mBEEF run on KSnGaF6 (P312, trigonal) finished: electron effective mass = 0.72 m_e
HSE run on SbTaO4 (I41/a) finished: electron effective mass = 0.83 m_e
LDA run on BeZn3S4 (I-42m) finished: electron effective mass = 0.21 m_e
GGA-PBEsol run on TlInTeS4 (I-4, tetragonal) finished: electron effective mass = 0.35 m_e